Calculated properties

| formula | case | theory | remark | result |
|---|---|---|---|---|
| bond-breaking step N2H4* → NH2NH* + hydrogen adatom on molybdenum (110) with a preadsorbed C6H6 density of 1.7 nm⁻² | in-plane cell area 1.75 nm² | harmonic transition-state theory on optB88-vdW//rev-vdW-DF2 | the same calculation in rev-vdW-DF2 missed its lab check on clean surfaces' barriers | log10 of the forward rate constant in s⁻¹ (200 °C) 8.4; log10 of the forward rate constant in s⁻¹ (300 °C) 9.2; log10 of the forward rate constant in s⁻¹ (400 °C) 9.7; log10 of the backward rate constant in s⁻¹ (300 °C, per site at unit coverages) -2.9 |
| a-InGaZnO (In:Ga:Zn = 3:1:1) | O atom (bonded to 1 In, 1 Ga and 1 Zn; 2.41 Å from the defect) at an O vacancy with one H 2.2 Å away (charge -1; as H on metal; the missing O was bonded to 4 In; the metals nearest to the vacant site are In at 1.8 Å, In at 2.0 Å, In at 2.4 Å, In at 2.6 Å and In at 3.7 Å) | r2SCAN | such values missed their lab check; a learned potential made the glass; it may ionize in a larger cell; metals trap two of the electrons, and in HSE06 such forms are almost never as stable as charge +1; the sign means little, as η is near 1 | quadrupole coupling C_Q of ¹⁷O -4.87 MHz; field-gradient asymmetry η 0.95 |
| zeta-Nb2O5 | Pt-for-Nb substitution (Pt_{Nb}) | r2SCAN with HSE06 band edges | - | highest stable charge 2 e |
| a-InGaZnO (In:Ga:Zn = 3:2:1) | O atom (bonded to 1 Ga and 3 Zn; 2.73 Å from the defect) at an O vacancy (charge +2; the missing O was bonded to 1 In, 1 Ga and 2 Zn; nearest metals In at 2.2 Å, Zn at 2.3 Å, Ga at 2.5 Å, Zn at 2.6 Å and In at 3.6 Å) | r2SCAN | not checked against measurements; a learned potential made the glass; includes a lasting rearrangement of the glass; without the cell's charged background, about 0.2 eV higher per unit of positive charge; with the core hole its sign may differ | initial-state O 1s binding-energy shift (relative to its element's mean in the defect-free film) 0.49 eV; initial-state O 1s binding-energy shift (relative to the same atom without the defect) 0.50 eV |